r²SCAN+rVV10 predicts that RhPS<sub>4</sub> in P-1 has a V<sub>zz</sub>(Rh) of -4.00 ×10²¹ V/m², a (V<sub>xx</sub> − V<sub>yy</sub>)/V<sub>zz</sub> at the Rh site of 0.22, a V<sub>zz</sub>(P) of -3.79 ×10²¹ V/m² and a (V<sub>xx</sub> − V<sub>yy</sub>)/V<sub>zz</sub> at the P site of 0.34.
r2SCAN gives Y<sub>8</sub>Pd<sub>2</sub>Au in C2/m a V<sub>zz</sub>(Pd) of -12.0 ×10²¹ V/m², a (V<sub>xx</sub> − V<sub>yy</sub>)/V<sub>zz</sub> at the Pd site of 0.80, a modulus of the palladium nuclear quadrupole coupling e²Qq/h of 191 MHz and a highest Pd NQR frequency of 52.3 MHz.
r2SCAN gives Ba<sub>2</sub>Pd<sub>6</sub>GeBi in C2/m a V<sub>zz</sub>(Ba) of 3.88 ×10²¹ V/m², a (V<sub>xx</sub> − V<sub>yy</sub>)/V<sub>zz</sub> at the Ba site of 0.61, a modulus of the barium nuclear quadrupole coupling e²Qq/h of 22.1 MHz, a highest Ba NQR frequency of 11.7 MHz, a V<sub>zz</sub>(Ge) of -11.7 ×10²¹ V/m² and a (V<sub>xx</sub> − V<sub>yy</sub>)/V<sub>zz</sub> at the Ge site of 0.41.
r2SCAN predicts that Hf<sub>4</sub>C<sub>3</sub>P in R-3m has a V<sub>zz</sub>(P) of -0.75 ×10²¹ V/m² and a (V<sub>xx</sub> − V<sub>yy</sub>)/V<sub>zz</sub> at the P site of 0.00.
r²SCAN+U gives Ba3Ti2VO8 in P-3m1 a V<sub>zz</sub>(Ti) of -4.73 ×10²¹ V/m², a (V<sub>xx</sub> − V<sub>yy</sub>)/V<sub>zz</sub> at the Ti site of 0.00, a modulus of the titanium nuclear quadrupole coupling e²Qq/h of 28.2 MHz, a highest Ti NQR frequency of 6.05 MHz, a V<sub>zz</sub>(V) of -1.12 ×10²¹ V/m² and a (V<sub>xx</sub> − V<sub>yy</sub>)/V<sub>zz</sub> at the V site of 0.01.
r2SCAN predicts that LaCoZr<sub>2</sub>N<sub>4</sub> in Cmcm has a V<sub>zz</sub>(La) of -9.45 ×10²¹ V/m², a (V<sub>xx</sub> − V<sub>yy</sub>)/V<sub>zz</sub> at the La site of 0.80, a modulus of the lanthanum nuclear quadrupole coupling e²Qq/h of 47.1 MHz, a highest La NQR frequency of 9.40 MHz, a V<sub>zz</sub>(Co) of 5.23 ×10²¹ V/m² and a (V<sub>xx</sub> − V<sub>yy</sub>)/V<sub>zz</sub> at the Co site of 0.32.
r2SCAN gives Rh<sub>2</sub>SiAs in Pmc2<sub>1</sub> a V<sub>zz</sub>(Si) of -3.70 ×10²¹ V/m², a (V<sub>xx</sub> − V<sub>yy</sub>)/V<sub>zz</sub> at the Si site of 0.94, a V<sub>zz</sub>(As) of -8.08 ×10²¹ V/m², a (V<sub>xx</sub> − V<sub>yy</sub>)/V<sub>zz</sub> at the As site of 0.84, a modulus of the arsenic nuclear quadrupole coupling e²Qq/h of 60.8 MHz and a highest As NQR frequency of 33.7 MHz.
r²SCAN+rVV10 gives LiRh(IO<sub>3</sub>)<sub>4</sub> in P-1 a V<sub>zz</sub>(Li) of 0.075 ×10²¹ V/m², a (V<sub>xx</sub> − V<sub>yy</sub>)/V<sub>zz</sub> at the Li site of 0.53, a modulus of the lithium nuclear quadrupole coupling e²Qq/h of 0.073 MHz, a highest Li NQR frequency of 0.038 MHz, a V<sub>zz</sub>(Rh) of -2.11 ×10²¹ V/m² and a (V<sub>xx</sub> − V<sub>yy</sub>)/V<sub>zz</sub> at the Rh site of 0.51.